Calculated properties

When a lone Ni ad-atom on Re(0001) is calculated with transition-state theory on r2SCAN+rVV10 (remark: this method missed its lab check on barriers), the adatom hop rate per path along the easy diffusion direction at 25 °C is 9.9e+06 s⁻¹, the adatom hop rate per path along the easy diffusion direction at 100 °C is 1.3e+08 s⁻¹, the adatom hop rate per path along the easy diffusion direction at 250 °C is 2.6e+09 s⁻¹ and the adatom hop rate per path along the easy diffusion direction at 400 °C is 1.4e+10 s⁻¹.

We ran BEEF-vdW on rescaled rev-vdW-DF2 geometries on interstitially dissolved subsurface O in TiN(100) (O in its lowest-energy position at depths up to 2.15 Å, 1.4 atoms nm⁻²) (remark: the same calculation in rev-vdW-DF2 missed its lab check on pure metals; a host atom moved far off its site) and found that its absorption energy (O referenced to gas-phase H2O − H2, negative = exothermic) is 2.66 eV and its energy relative to adsorbed O is 3.32 eV.

When the aqueous cleavage of the Zr-O bond of Zr(OH)3-OZr(OH)3 (a cluster model of ZrO2) by HF2⁻ (6 further explicit waters, etchant at 1 mol/L, an alternative to the lowest path found, a path on which the metal first binds the new group) is calculated with LC-ωPBE-D3(BJ)/SMD//B3LYP-D4 (remark: this method missed its lab check; the metal has fewer neighbors than in many solids, so may react far more easily than its film; the metal may hold too few waters; ωB97M-V's barriers on metals are below measured ones; forms with a further bridge, which can be much lower, were left out), the ΔG‡ at 25 °C (maximum rise in G from the reactants or any prior minimum) is 59.6 kJ mol⁻¹.

When the reaction Zr-O + NH3 → Zr-NH2 + H-O of one molecule with one Zr-O bond in amorphous-phase Zr2Al2O7 (for one 2.02 Å Zr–O linkage taken as typical, its attacked Zr having 7 bonds to O and its outgoing O having 1 to Al and 2 to Zr, at 106° and 121° to the linkage) is calculated with r2SCAN+rVV10 (remark: this method missed its lab check on reaction energies; a learned potential made the glass; other bonds change too; the search is unsure in glasses with a metal; the attacked bond doesn't fully break; includes a lasting rearrangement of the glass), the net reaction energy E_rxn (reference: molecule in vacuum and empty glass matrix, negative values favorable) is 2.05 eV.

When the reaction Ir(MeCp)(cod)* → Ir(cod)* + (MeCp)* on Ir(111) precovered with 5.0 O per nm² (1.61 nm² cell, cod: 1,5-cyclooctadiene) is calculated with harmonic transition-state theory on rev-vdW-DF2 (remark: this method missed its lab check on clean surfaces' barriers; the barrier may be too high, as the path starts above the reactants' lowest state; any barrier to entering the layer is left out; the saddle is mainly another motion than the bond's breaking; may be too fast, as any rise to the separated fragments isn't counted), the log10 of the reactive sticking coefficient at 300 °C, neglecting site blocking by the layer is -1.2.

When an extra Au atom in amorphous La2O3 (charge 0, mean over cells' lowest sites) is calculated with HSE06 on r2SCAN geometries (remark: not checked against measurements; a learned potential made the glass; charge or spin leaves the guest in some cells; the glass settled further in some cells), the solution energy relative to an isolated Au atom is -0.63 eV.

When Cu on Si's site in 3C-SiC [F-43m] (net spin 3 μB at charge 0 and 2 μB at charge -1) is calculated with HISS + one-dimensional multiphonon theory with HSE06 coupling (remark: the spin is unsure; other routes probably dominate; such values missed their lab check badly, and real capture can be far faster), the direct nonradiative multiphonon hole capture cross section at T = 300 K, initial charge state -1 is 7.5e-22 cm².

We ran rev-vdW-DF2 on CoF2 adsorbed on Co/Si-terminated CoSi2(110) (remark: this method missed its lab check on binding energies; some starts fell apart, so it may be short-lived) and found that its harmonic-oscillator adsorption free energy at 10 Pa, 200 °C is -1.37 eV, its harmonic-oscillator adsorption free energy at 10 Pa, 300 °C is -1.11 eV and its harmonic-oscillator adsorption free energy at 10 Pa, 400 °C is -0.84 eV.

When a pair made of a lanthanum substitutional on hafnium and a fluorine substitutional on oxygen (La_Hf–F_O) in monoclinic hafnium oxide (lowest-energy configuration for each charge state) is calculated with HSE06 (remark: the supercell may bias an open shell's anisotropy; not checked against measurements), the lowest eigenvalue of the elastic dipole tensor in charge state +1, with the Fermi level at the VBM (positive for lattice expansion) is 11.2 eV, the middle eigenvalue of the elastic dipole tensor, charge state +1, EF at the valence band maximum (positive for lattice expansion) is 20.9 eV and the largest principal elastic dipole component, q = +1, Fermi level referenced to and set at the VBM (positive sign for lattice dilation) is 26.9 eV.

We ran DD-r2SCAN on a pair made of an oxygen vacancy and a carbon substitutional on oxygen (V_O–C_O) in β-gallium oxide (at O sites with 3 Ga neighbors (average 1.91 Å) and 4 Ga neighbors (average 2.01 Å), spin moment 1 μB in the +1 charge state and 0 μB in the 0 charge state, with the 0 charge state in a metastable structure) (remark: one charge is never the lowest (negative U); the host also self-traps holes; from an extrapolated curve; such barriers missed their lab check, and real ones can be far lower) and found that its Eb,p (classical, CC diagram, q = 0 before capture) is 1.62 eV.

When one Be interstitial in porous carbon-doped oxide (SiCOH) with a methyl-to-Si ratio of 2/3 (for q = 0, averaged over cells with only the lowest-energy site of each counted) is calculated with r²SCAN (remark: not checked against measurements; the glass is a bond-switching model), the dissolution energy relative to bulk Be is 0.48 eV and the solution energy relative to an isolated Be atom is -3.32 eV.

When the aqueous half-reaction [AsO2(C2O4)(OH)]²⁻ + 2 H⁺ + 2 e⁻ ⇌ [AsO(C2O4)(OH)]²⁻ + H2O (ligand, in any protonation state: oxalate) is calculated with ωB97M-V/SMD//B3LYP-D4 with no outer waters (remark: this method missed its lab check; the method's mean absolute error on like measurements is 0.49 V), the standard electrode potential vs SHE is 0.49 V.

We ran PBEsol ΔSCF on r2SCAN geometries on an N atom (bonded to 5 Ta at 2.02 to 2.32 Å; 2.3 Å from the defect's centre; 1.4 Å into the electrode from the electrode's outer plane) at interstitial O (3.2 Å into the electrode from the electrode's outer plane) in a stack of TaN(001)/a-HfO2/TaN(001) stack with 4.8 extra O atoms per nm² (remark: atoms' shifts narrowly missed their lab check; one small model of the interface; the stack has a lower, rebuilt form; includes a wider rearrangement of the stack) and found that its N 1s XPS peak position in binding energy (EF = 0, calibrated to one measured peak) is 397.31 eV, its N 1s XPS peak shift on the binding-energy scale, measured from the mean position inside the defect-free electrode is -0.99 eV, its initial-state contribution to the N 1s core-level shift relative to the mean line position inside the electrode without the defect is -1.06 eV and its N 1s final-state shift vs. the mean peak position in the electrode interior in the absence of the defect is 0.07 eV.

We ran one-shot HSE06 on r2SCAN+rVV10 orbitals and geometries on a freestanding (011)-oriented nonpolar Pbcn ZrO2 thin film with a thickness of 7 cation layers (bare slab, Miller indices for a 5.0 × 5.6 × 5.2 Å cell) (remark: this method missed its lab check; the Pbcn crystal isn't quite a minimum; it may have no barrier to the lower form; only metastable; the k-mesh can miss a band edge) and found that its ionization energy from the bulk VBM averaged over both surfaces is 7.20 eV.

When a Ga vacancy near the interface of SiO2 on the polar faces of GaN (6.0 Å into the GaN from interface 1, the Ga face, (0001), of GaN against SiO2, at a site bonded to 4 N) is calculated with HSE06 (remark: one site in one model; a metastable level; the defect moves or rebonds away from this site; this method missed its lab check; includes rebonding), the Franck–Condon (vertical) charge transition level, 0 → +1, above the GaN valence band edge is 0.37 eV, the energy gained by relaxing the defect in charge state +1 from the geometry of charge state 0 is 0.66 eV and the ΔQ between the relaxed geometries of charge states +1 and 0 is 11.0 amu^½ Å.

When a 2-atom Pt cluster on bare rutile TiO2(110) (unreacted with the surface) is calculated with PBEsol (remark: the same calculation in r2SCAN+rVV10 missed its lab check; the heaped form may be barely stable, or a saddle; depends on the slab's thickness), the flat-lying to heaped or upright conversion energy is 1.03 eV.

We ran optB88-vdW//rev-vdW-DF2 on the decomposition of surface-bound NH3 to surface-bound NH2 and H on Mo(321) with 7.2 coadsorbed Cl atoms per nm² (A = 1.11 nm²) (remark: the same calculation in rev-vdW-DF2 missed its lab check on clean surfaces' barriers; any barrier to entering the layer is left out) and found that its transition-state energy referenced to the vapor-phase reactant is -0.11 eV.

We ran TASK on a V_O–N pair near the Al2O3/GaN(0001) heterointerface (1.1 Å into amorphous Al2O3 from interface 2 (N face, (000-1), of GaN)) (remark: one site in one model; one charge is only metastable; the same calculation in HSE06 missed its lab check) and found that its defect transition level (+1/0) above EV of GaN is -0.16 eV.

When a substrate-free layer, 2.98 nm thick, parallel to the (100) plane of zirconium nitride [No. 225] (13 atomic layers thick, [011] transport direction, T = 300 K) is calculated with PBEsol on rescaled r2SCAN geometries (remark: not checked against measurements), the width-normalized ballistic conductance at ΔEF = -0.2 eV is 37.3 G₀/nm, the width-normalized ballistic conductance at ΔEF = -0.1 eV is 38.7 G₀/nm, the width-normalized ballistic conductance at ΔEF = +0.1 eV is 40.2 G₀/nm and the width-normalized ballistic conductance at ΔEF = +0.2 eV is 41.6 G₀/nm.

When double-layer MoSSe with AbA BcB stacking order and S-terminated outer surfaces (planes S, Mo, Se, Se, Mo, S) (1 GPa out-of-plane compression, bottom-to-top site notation, anions capitalized) is calculated with r2SCAN+rVV10 (remark: not checked against measurements), the VBM at Γ relative to the vacuum level above is -6.017 eV, the layer 1 character of the valence-band maximum (bottom layer = 1) is 44 %, the layer 2 character of the valence-band maximum (bottom layer = 1) is 56 %, the E_CBM at K w.r.t. the vacuum above the top surface is -4.627 eV, the projected weight of the lowest-energy conduction band state on layer 1 from the bottom is 100 % and the projected weight of the lowest-energy conduction band state on layer 2 from the bottom is 0.00 %.

We ran r2SCAN+rVV10 on the band of the torsion of CH3 bonded to three Ru (one mode per cell) at the reacting site after the step GaMe3 → GaMe2* + Me* on bare Ru(0001) (1.0 nm² cell) (remark: such values missed their lab check in r2SCAN+rVV10; the product may have lower forms) and found that its harmonic wavenumber is 476 cm-1 and its harmonic wavenumber with deuterium substituted for hydrogen is 338 cm-1.

When gaseous W(CO)4 (name: tetracarbonyltungsten) is calculated with B2GP-PLYP-D3(BJ)//ωB97X-D3(BJ) (remark: this method's mean absolute error is over its lab check's limit), the adiabatic electron affinity (AEA) is 1.98 eV.

When an excess chlorine atom in a-Ta4N (in one cell, at the highest saddle of the easiest endless path, with nearby atoms Ta 2.47, Ta 2.47, Ta 2.49, Ta 2.51, Ta 2.62, Ta 2.98 Å away, without zero-point energy) is calculated with r²SCAN (remark: not checked against measurements; for H in metallic glasses such barriers are mostly above the measured ones; a learned potential made the glass), the permeation activation energy (per atom, referenced to gas-phase Cl2) is 2.29 eV.

We ran r²SCAN on an O atom (bonded to 3 Ga; 3.66 Å from the defect) at interstitial H (charge -1; as a hydroxyl; nearest metals Ga at 2.6 Å, Ga at 2.6 Å, Ga at 2.7 Å, Ga at 2.8 Å and Ga at 3.0 Å) in amorphous In-Ga oxide (In:Ga = 1:5) (remark: such values missed their lab check; a learned potential made the glass; metals trap two of the electrons, and in HSE06 such forms are almost never as stable as charge +1; includes a lasting rearrangement of the glass) and found that its electric quadrupole coupling constant C_Q of the O-17 nucleus is 5.98 MHz and its quadrupolar asymmetry parameter ηQ is 0.35.